Formula  System  Method  Remark  Result
an isolated pair of neutral Cl and K atoms  lowest electronic state found, relative to the separate atoms  scalar-relativistic LDA  not checked against measurements  interatomic potential energy U(r) at r = 0.45 Å 1011.5 eV; interatomic potential energy U(r) at r = 0.5 Å 763.1 eV; interatomic potential energy U(r) at r = 0.6 Å 466.8 eV; interatomic potential energy U(r) at r = 0.7 Å 307.6 eV; interatomic potential energy U(r) at r = 0.8 Å 203.0 eV; interatomic potential energy U(r) at r = 0.9 Å 130.9 eV
neutral F atom interacting with a neutral Sb atom in vacuum  lowest electronic state found, relative to the separate atoms  scalar-relativistic MP2  not checked against measurements  interatomic potential energy U(r) at r = 0.2 Å 8435.2 eV; interatomic potential energy U(r) at r = 0.25 Å 5192.2 eV; interatomic potential energy U(r) at r = 0.3 Å 3416.2 eV; interatomic potential energy U(r) at r = 0.35 Å 2380.2 eV; interatomic potential energy U(r) at r = 0.4 Å 1715.6 eV; interatomic potential energy U(r) at r = 0.45 Å 1248.9 eV
neutral Kr atom interacting with a neutral W atom in vacuum  lowest electronic state found, relative to the separate atoms  scalar-relativistic LDA  not checked against measurements; lacks spin-orbit coupling, which matters here  interatomic potential energy U(r) at r = 1.1 Å 139.9 eV; interatomic potential energy U(r) at r = 1.2 Å 91.13 eV; interatomic potential energy U(r) at r = 1.3 Å 60.32 eV; interatomic potential energy U(r) at r = 1.4 Å 40.24 eV; interatomic potential energy U(r) at r = 1.5 Å 26.41 eV; interatomic potential energy U(r) at r = 1.6 Å 17.24 eV
neutral Cl atom interacting with a neutral Cu atom in vacuum  lowest electronic state found, relative to the separate atoms  scalar-relativistic Hartree-Fock  not checked against measurements  interatomic potential energy U(r) at r = 1.1 Å 39.91 eV; interatomic potential energy U(r) at r = 1.2 Å 25.34 eV; interatomic potential energy U(r) at r = 1.3 Å 15.56 eV; interatomic potential energy U(r) at r = 1.4 Å 8.996 eV; interatomic potential energy U(r) at r = 1.5 Å 4.629 eV; interatomic potential energy U(r) at r = 1.6 Å 1.773 eV
an isolated pair of neutral Sc and Kr atoms  lowest electronic state found, relative to the separate atoms  scalar-relativistic LDA  not checked against measurements  interatomic potential energy U(r) at r = 1.2 Å 60.87 eV; interatomic potential energy U(r) at r = 1.3 Å 41.63 eV; interatomic potential energy U(r) at r = 1.4 Å 28.65 eV; interatomic potential energy U(r) at r = 1.5 Å 19.70 eV; interatomic potential energy U(r) at r = 1.6 Å 13.46 eV; interatomic potential energy U(r) at r = 1.8 Å 6.127 eV
an isolated pair of neutral S and Sc atoms  lowest electronic state found, relative to the separate atoms  scalar-relativistic LDA  not checked against measurements  interatomic potential energy U(r) at r = 1.6 Å -0.325 eV; interatomic potential energy U(r) at r = 1.8 Å -4.717 eV; interatomic potential energy U(r) at r = 2 Å -6.257 eV
neutral Ti atom interacting with a neutral Pd atom in vacuum  lowest electronic state found, relative to the separate atoms  scalar-relativistic r2SCAN  not checked against measurements  interatomic potential energy U(r) at r = 0.6 Å 972.5 eV; interatomic potential energy U(r) at r = 0.7 Å 542.4 eV; interatomic potential energy U(r) at r = 0.8 Å 309.6 eV
an isolated pair of neutral Na and Hg atoms  lowest electronic state found, relative to the separate atoms  scalar-relativistic LDA  not checked against measurements  interatomic potential energy U(r) at r = 0.25 Å 8381.1 eV; interatomic potential energy U(r) at r = 0.3 Å 5375.0 eV; interatomic potential energy U(r) at r = 0.35 Å 3622.6 eV; interatomic potential energy U(r) at r = 0.4 Å 2537.1 eV; interatomic potential energy U(r) at r = 0.45 Å 1820.5 eV; interatomic potential energy U(r) at r = 0.5 Å 1327.2 eV
an isolated pair of neutral Si and Kr atoms  lowest electronic state found, relative to the separate atoms  scalar-relativistic LDA  not checked against measurements  interatomic potential energy U(r) at r = 1.8 Å 4.045 eV; interatomic potential energy U(r) at r = 2 Å 1.547 eV; interatomic potential energy U(r) at r = 2.2 Å 0.415 eV; interatomic potential energy U(r) at r = 2.4 Å -0.076 eV; interatomic potential energy U(r) at r = 2.6 Å -0.259 eV; interatomic potential energy U(r) at r = 2.8 Å -0.294 eV
neutral Na atom interacting with a neutral Zr atom in vacuum  lowest electronic state found, relative to the separate atoms  scalar-relativistic CCSD(T)  not checked against measurements  interatomic potential energy U(r) at r = 0.3 Å 3397.2 eV; interatomic potential energy U(r) at r = 0.35 Å 2318.6 eV; interatomic potential energy U(r) at r = 0.4 Å 1651.3 eV; interatomic potential energy U(r) at r = 0.45 Å 1216.6 eV; interatomic potential energy U(r) at r = 0.5 Å 912.0 eV; interatomic potential energy U(r) at r = 0.6 Å 512.4 eV
neutral V atom interacting with a neutral Y atom in vacuum  lowest electronic state found, relative to the separate atoms  scalar-relativistic ωB97M-V  not checked against measurements  interatomic potential energy U(r) at r = 0.6 Å 869.0 eV; interatomic potential energy U(r) at r = 0.7 Å 518.2 eV; interatomic potential energy U(r) at r = 0.8 Å 308.9 eV; interatomic potential energy U(r) at r = 0.9 Å 186.4 eV; interatomic potential energy U(r) at r = 1 Å 117.3 eV; interatomic potential energy U(r) at r = 1.1 Å 73.17 eV
neutral Al atom interacting with a neutral Ni atom in vacuum  lowest electronic state found, relative to the separate atoms  scalar-relativistic PBE0  not checked against measurements  interatomic potential energy U(r) at r = 1.1 Å 31.37 eV; interatomic potential energy U(r) at r = 1.2 Å 19.12 eV; interatomic potential energy U(r) at r = 1.3 Å 11.54 eV; interatomic potential energy U(r) at r = 1.4 Å 6.696 eV; interatomic potential energy U(r) at r = 1.5 Å 3.539 eV; interatomic potential energy U(r) at r = 1.6 Å 1.477 eV